Simulation summary

At the rev-vdW-DF2 level, an ordered monolayer of the aminosilane C8H21NSi (O-H* + R-SiMe2(NMe2) → O-SiMe2R* + HNMe2, R = butyl) on hydroxylated rutile SnO2(110), with 4.7 terminal OH and 4.7 bridging OH per nm² (2.33 molecules per nm², 1 per cell) (remark: this kind of calculation missed its lab check; sensitive to the slab's thickness; such changes were mostly too negative) shows a ΔWF upon coating (vacuum-level offset, band bending not included) of -0.18 eV.